Calculated properties

HSE06 gives a germanium dangling bond back-bonded to three germanium atoms near the interface of Al₂O₃ with Ge(001) (d = 0.5 Å into Ge, interface 2: lower Ge(001)/Al₂O₃) (remark: one site in one model) a net spin moment, q = 0 of 1 Bohr magnetons, a shortest interatomic distance from the Ge atom to a bonded neighbor, Ge, charge state 0 of 2.45 Å, a q_IAO(Ge), charge state 0 of 0.14 e and a largest atomic Hirshfeld spin population, on Ge, charge state 0 of 0.47 Bohr magnetons.

r2SCAN+rVV10 gives Sb adatom on a free-standing 1T-SnS₂ monolayer with a nearest-neighbour S divacancy across the layer, one vacancy in the top and one in the bottom face (where the atom settles on the sheet) (remark: the spin state depends on the k-mesh) a net spin moment of 1 Bohr magnetons.

HSE06 predicts that O vacancy with 2 added F atoms near the amorphous HfO₂/amorphous InGaZnO₄ interface (6.3 Å from interface 1 on the amorphous InGaZnO₄ side) (remark: one site in one model) has a net spin moment, q = 0 of 0.00 Bohr magnetons.

HSE06 predicts that a Si dangling bond (backed by two Ge and one O) with added O near the interface of HfO2/SiO2 on Si0.75Ge0.25(001) strained to Si (depth 0.4 Å in Si₀.₇₅Ge₀.₂₅, interface 4 = lower (001) Si₀.₇₅Ge₀.₂₅ face meeting SiO₂) (remark: one site in one model) has a net spin moment, q = 0 of 1 Bohr magnetons, a shortest interatomic distance from the O atom to a bonded neighbour, Si, charge state 0 of 1.531 Å, a q_IAO(O), charge state 0 of -0.92 e and a largest atomic Hirshfeld spin population, on Ge, charge state 0 of 0.11 Bohr magnetons.

HSE06 gives Al_Zn-H complex near the a-Al₂O₃/a-InGaZn₄O₇ interface (0.1 Å from interface 1 on the amorphous InGaZn₄O₇ side) (remark: one site in one model; the passivant doesn't stay bonded at the defect) a net spin moment, q = +1 of 1 Bohr magnetons and a largest atomic Hirshfeld spin population, on H, charge state +1 of 0.43 Bohr magnetons.

HSE06 predicts that a Si dangling bond (backed by two Si and one O) near the interface of La-doped HfO2/SiO2 on Si(001) (0.5 Å into the Si from interface 1, the upper (001) face of Si against SiO2) (remark: one site in one model) has a net spin moment, q = 0 of 1 Bohr magnetons, a shortest interatomic distance from the Si atom to a bonded neighbour, O, charge state 0 of 1.656 Å, a q_IAO(Si), charge state 0 of 0.53 e and a largest atomic Hirshfeld spin population, on Si, charge state 0 of 0.59 Bohr magnetons.

HSE06 gives an O vacancy with added H near the interface of amorphous Al2O3 on amorphous InGaZnO4 (2.4 Å into the amorphous InGaZnO4 from interface 1) (remark: one site in one model; the passivant doesn't stay bonded at the defect) a net spin moment, q = +3 of 0.00 Bohr magnetons, a shortest interatomic distance from the H atom to a bonded neighbour, O, charge state +3 of 1.002 Å and a q_IAO(H), charge state +3 of 0.39 e.

HSE06 gives a Si vacancy (V_Si) near the interface of SiO₂ with the polar basal faces of 4H-SiC (3.2 Å into 4H-SiC from interface 1 (Si face, (0001), 4H-SiC/SiO₂), site bonded to 4 C) (remark: one site in one model; the defect moves or rebonds away from this site) a net spin moment, q = +1 of 1 Bohr magnetons, a minimum carbon–carbon separation across the vacancy in the +1 charge state of 1.57 Å and a largest atomic Hirshfeld spin population, on C, charge state +1 of 0.48 Bohr magnetons.

HSE06 gives a Si dangling bond (backed by one Ge, one O and one Si) near the interface of HfO₂/SiO₂ on Si₀.₅Ge₀.₅(001) strained to Si (depth 0.6 Å in Si₀.₅Ge₀.₅ from interface 1, upper Si₀.₅Ge₀.₅(001)/SiO₂ interface) (remark: one site in one model) a net spin moment, q = -1 of 0.00 Bohr magnetons, a shortest interatomic distance from the Si atom to a bonded neighbour, O, charge state -1 of 1.743 Å and a q_IAO(Si), charge state -1 of 0.20 e.

HSE06 predicts that an O vacancy next to 2 N incorporated in place of 2 O near the interface of an amorphous SiO₂ film on amorphous InGaZnO₄ in model 2 (3.2 Å from interface 1 on the amorphous InGaZnO₄ side) (remark: one site in one model; the defect moves or rebonds away from this site) has a net spin moment, q = +2 of 0.00 Bohr magnetons.

HSE06 predicts that Ti_Mo with an adjacent Te vacancy in freestanding single-layer 2H-MoTe₂ (remark: the spin is unsure; may be a broken-symmetry spin state; such sites, shapes and spins missed their lab check) has a N_↑ − N_↓ (q = -1) of 1 Bohr magnetons and a N_↑ − N_↓ (q = -2) of 0.0 Bohr magnetons.

HSE06 gives a single oxygen vacancy near the interface between (100)-oriented orthorhombic Hf₀.₅Zr₀.₅O₂ and the amorphous SiO₂ beneath it (0.3 Å into the orthorhombic Hf0.5Zr0.5O2 from interface 2, at a site bonded to 1 Hf + 1 Si + 1 Zr) (remark: one site in one model; the defect moves or rebonds away from this site) a net spin moment, q = +2 of 0.00 Bohr magnetons and a minimum Si-Hf distance across the vacancy (q = +2) of 2.99 Å.

HSE06 predicts that nitrogen atom replacing selenium in a free-standing 2H-MoSe₂ monolayer (remark: such sites, shapes and spins missed their lab check) has a N_↑ − N_↓ (q = +1) of 0.0 Bohr magnetons, a nearest-neighbour N–Mo distance in charge state +1 of 1.96 Å, a Bader charge of the N atom in charge state +1 of -1.15 e, a N_↑ − N_↓ (q = 0) of 1 Bohr magnetons, a nearest-neighbour N–Mo distance in charge state 0 of 1.98 Å and a Bader charge of the N atom in charge state 0 of -1.15 e.

HSE06 gives near-interface O vacancy in Al₂O₃/GaN(0001) (1.1 Å into amorphous Al₂O₃ from interface 1, Ga face (0001) of GaN against Al₂O₃, site bonded to 2 Al + 1 Ga) (remark: one site in one model) a net spin moment, q = 0 of 0.00 Bohr magnetons and a minimum Al-Ga distance across the vacancy (q = 0) of 2.98 Å.

HSE06 predicts that N at the S site of a free-standing 2H-phase Janus WSSe monolayer (remark: such sites, shapes and spins missed their lab check) has a N_↑ − N_↓ (q = +1) of 0.0 Bohr magnetons, a nearest-neighbour N–W distance in charge state +1 of 1.98 Å, a Bader charge of the N atom in charge state +1 of -1.26 e, a N_↑ − N_↓ (q = 0) of 1 Bohr magnetons, a nearest-neighbour N–W distance in charge state 0 of 2.00 Å and a Bader charge of the N atom in charge state 0 of -1.26 e.

HSE06 gives in-plane O_S + V_S pair in a suspended 2H-MoS₂ monolayer (remark: such sites, shapes and spins missed their lab check) a N_↑ − N_↓ (q = +1) of 1 Bohr magnetons, a nearest-neighbour O–Mo distance in charge state +1 of 2.00 Å, a Bader charge of the O atom in charge state +1 of -1.08 e, a N_↑ − N_↓ (q = 0) of 0.0 Bohr magnetons, a nearest-neighbour O–Mo distance in charge state 0 of 2.02 Å and a Bader charge of the O atom in charge state 0 of -1.08 e.

HSE06 predicts that P at the Se site of a free-standing 2H-phase Janus MoSSe monolayer (remark: such sites, shapes and spins missed their lab check) has a N_↑ − N_↓ (q = +1) of 0.0 Bohr magnetons, a nearest-neighbour P–Mo distance in charge state +1 of 2.34 Å, a N_↑ − N_↓ (q = 0) of 1 Bohr magnetons, a nearest-neighbour P–Mo distance in charge state 0 of 2.35 Å, a Bader charge of the P atom in charge state 0 of -0.43 e and a N_↑ − N_↓ (q = -1) of 0.0 Bohr magnetons.

HSE06 predicts that Ga on Se's site in free-standing monolayer 2H-WSe2 (remark: such sites, shapes and spins missed their lab check) has a N_↑ − N_↓ (q = +1) of 0.0 Bohr magnetons, a nearest-neighbour Ga–W distance in charge state +1 of 3.35 Å, a Bader charge of the Ga atom in charge state +1 of 0.51 e, a nearest-neighbour Ga–W distance in charge state 0 of 3.17 Å, a Bader charge of the Ga atom in charge state 0 of 0.38 e and a N_↑ − N_↓ (q = -1) of 0.0 Bohr magnetons.

HSE06 gives an O vacancy with added S near the interface of amorphous HfO2 on amorphous InGaZn4O7 (0.6 Å into the amorphous InGaZn4O7 from interface 1) (remark: one site in one model) a net spin moment, q = +1 of 1 Bohr magnetons, a shortest interatomic distance from the S atom to a bonded neighbour, Ga, charge state +1 of 2.242 Å, a q_IAO(S), charge state +1 of -0.32 e and a largest atomic Hirshfeld spin population, on S, charge state +1 of 0.54 Bohr magnetons.

HSE06 gives a Si dangling bond (backed by three O) near the interface of SiO2 on Si(001) (model 2) (2.6 Å into the amorphous SiO2 from interface 1) (remark: one site in one model) a net spin moment, q = 0 of 1 Bohr magnetons, a shortest interatomic distance from the Si atom to a bonded neighbour, O, charge state 0 of 1.615 Å, a q_IAO(Si), charge state 0 of 1.39 e and a largest atomic Hirshfeld spin population, on Si, charge state 0 of 0.69 Bohr magnetons.

HSE06 predicts that substitutional Al on the Ga site in freestanding GaS monolayer (remark: such sites, shapes and spins missed their lab check) has a N_↑ − N_↓ (q = +2) of 0.0 Bohr magnetons, a nearest-neighbour Al–S distance in charge state +2 of 2.17 Å, a Bader charge of the Al atom in charge state +2 of 2.28 e, a N_↑ − N_↓ (q = +1) of 1 Bohr magnetons, a nearest-neighbour Al–S distance in charge state +1 of 2.24 Å and a Bader charge of the Al atom in charge state +1 of 2.07 e.

HSE06 gives an N dangling bond (backed by two Si) near the interface of nitrided SiO2 on Si0.75Ge0.25(110) strained to Si (in the Si₀.₇₅Ge₀.₂₅, 0.2 Å away from interface 2) (remark: one site in one model) a net spin moment, q = -1 of 0.00 Bohr magnetons, a shortest interatomic distance from the N atom to a bonded neighbour, Si, charge state -1 of 1.622 Å and a q_IAO(N), charge state -1 of -1.18 e.

HSE06 gives a Ge dangling bond (backed by two Si and one Ge) with added H near the interface of SiO2 on relaxed Si0.5Ge0.5(001) (in the Si₀.₅Ge₀.₅, 0.9 Å away from interface 1) (remark: one site in one model) a net spin moment, q = 0 of 0.00 Bohr magnetons.

HSE06 gives Sn-substitutional Na in freestanding ML 1T-SnS₂ (remark: the same atoms are lower as another defect; such sites, shapes and spins missed their lab check) a N_↑ − N_↓ (q = 0) of 1 Bohr magnetons, a nearest-neighbour Na–S distance in charge state 0 of 2.66 Å, a Bader charge of the Na atom in charge state 0 of 0.84 e, a N_↑ − N_↓ (q = -1) of 0.0 Bohr magnetons, a nearest-neighbour Na–S distance in charge state -1 of 2.71 Å and a Bader charge of the Na atom in charge state -1 of 0.84 e.